r2SCAN+D3(BJ)-ATM+SOC run on monoclinic Li2AcAlSe3S (Cm) finished: ΔE_f = -1.70 eV per atom
r2SCAN+D3(BJ) run on LiBeP (F-43m) finished: ΔE_f = -0.59 eV per atom
DFT (LDA) run on rhombohedral In3Ga3AlP7 (R3m) (remark: doubtful: it includes the strain energy of another functional's geometry) finished: ΔE_f = -0.32 eV per atom
PET-MAD-S 1.6 (machine-learned potential) run on ZrTaIr6 (P4/mmm) finished: ΔE_f = -0.79 eV per atom
SCAN run on MgSc2CAs (P4/mmm) (remark: doubtful: it includes the strain energy of another functional's geometry) finished: ΔE_f = -0.76 eV per atom
DFT (LDA) run on monoclinic Li2TeSeO6F2 (Cm) (remark: doubtful: it includes the strain energy of another functional's geometry) finished: ΔE_f = -1.51 eV per atom
r2SCAN+D3(BJ) run on tetragonal ordered InSb0.5As0.5 (P-4m2) finished: ΔE_f = -0.27 eV per atom
DFT-PBEsol run on monoclinic Tl4IrO4 (C2/m) finished: ΔE_f = -0.58 eV per atom